| Formula | Space group | Case | Method | Remark | Result |
|---|---|---|---|---|---|
| monoclinic Ba2Ti6O13 | No. 12 | Rb substitutional on Ba (RbBa), 1 in 4 | HSEsol | - | density of states within about 0.4 eV of the Fermi level 0.106 states/eV per atom |
| rhombohedral LaMn4Se8 | No. 166 | neutral Se vacancy (VSe) (site 2 of 2), 26-atom cell | SOGGA | doubtful: the cells may differ in a second way, such as a distortion that only some of them made, so their differences needn't come from the stated change | density of states within about 0.4 eV of the Fermi level 0.711 states/eV per atom; spin polarisation near the Fermi level 0.18 %; net spin moment of the cell 23.32 μB; largest spin moment on one atom 3.804 μB |
| rhombohedral TaW4S9Te | No. 160 | neutral Te-on-W antisite defect (TeW) (site 1 of 4), 45-atom cell | hybrid DFT (HSE06) | - | density of states within about 0.4 eV of the Fermi level 0.161 states/eV per atom |
| hexagonal LaPdP | No. 194 | Ba substitutional on La (BaLa), 1 in 8 | vdW-DF-cx | doubtful | density of states within about 0.4 eV of the Fermi level 0.216 states/eV per atom |
| Bi2Te3-type In2Te3 | No. 166 | Ga substitutional on In (GaIn), 1 in 14 | DFT-LDA | - | density of states within about 0.4 eV of the Fermi level 0.403 states/eV per atom |
| CaLaAgSi3 | Fmmm | Ge substituting for Si (site 1 of 2), 1 in 12 | DFT (r2SCAN) | - | density of states within about 0.4 eV of the Fermi level 0.349 states/eV per atom |
| Ca3Hg2As4 | C2/m | - | DFT (r2SCAN) | - | density of states within about 0.4 eV of the Fermi level 0.096 states/eV per atom |
| cubic TiCu2Ga | No. 225 | Pt substitutional on Cu (PtCu), 1 in 16 | DFT (PBEsol) | - | density of states within about 0.4 eV of the Fermi level 0.416 states/eV per atom |
| hexagonal MoIr3 | No. 194 | Au substitutional on Ir (AuIr), 1 in 18 | r²SCAN+rVV10 | - | density of states within about 0.4 eV of the Fermi level 0.651 states/eV per atom |
| orthorhombic Ta2Nb4CN5 | No. 25 | - | TM | - | density of states within about 0.4 eV of the Fermi level 0.311 states/eV per atom |
| tetragonal FeSb2O6 | No. 136 | - | DFT (r2SCAN) | - | density of states within about 0.4 eV of the Fermi level 0.147 states/eV per atom; spin polarisation near the Fermi level -81.98 %; largest spin moment on one atom 3.667 μB |
| monoclinic IrAgBi2O8 | No. 10 | Te substitutional on Bi (TeBi), 1 in 4 | r²SCAN+rVV10 | - | density of states within about 0.4 eV of the Fermi level 0.408 states/eV per atom |